We ran r2SCAN+D3(BJ) on the point defect C(N) (6-fold site) in ZnHfN₂ (space group P3m1) (sublattice concentration 1/18) (remark: doubtful: it includes the strain energy of another functional's geometry) and found that its substitution energy E_sub is 3.28 eV.
When the point defect Ni(Mn) in V₃MnGa₂C₂ (space group P3m1) (sublattice concentration 1/4) is calculated with r²SCAN, the substitution energy E_sub is 0.70 eV.